DFT results

With ωB97M-V/SMD//B3LYP-D4, we obtain for the aqueous oxidation of the Si-Si bond of SiH-Si at a corner of a ten-atom cage cut from silicon and capped with H, as on a (111) face (a cluster model of silicon) by peracetic acid with HF (1 mol dm⁻³ preassociated etchant, 3 further water molecules treated explicitly, oxidation in more than one elementary step) (remark: this method missed its lab check) an electronic energy of the reactant complex relative to the isolated reactants of -32.6 kJ/mol, an electronic energy of the first saddle point (Si–O bond making with H transfer) relative to the separated-reactant asymptote of 47.6 kJ/mol, an electronic energy of INT (adduct) relative to infinitely separated reactants of 50.8 kJ/mol, a ΔE(TS2) relative to separated reactants, Si-O formation with Si-Si and O-O cleavage and H transfer of 67.0 kJ/mol and an electronic energy ΔE of the product complex referenced to the free reactants of -503.2 kJ/mol. Calculations on the aqueous reaction in which a water molecule, assisted by NH3, cleaves the Ge-H bond of GeH3-H (3 additional explicit water molecules, 1 M etchant, direct pathway without adduct formation) with ωB97M-V/SMD//B3LYP-D4 (remark: this method missed its lab check) yield an electronic energy of the reactant complex relative to the isolated reactants of -16.5 kJ/mol, an electronic energy of the transition state relative to the separated reactants (Ge-O forms, Ge-H breaks and H transfer) of 116.3 kJ/mol and an electronic energy ΔE of the product complex referenced to the free reactants of 2.3 kJ/mol.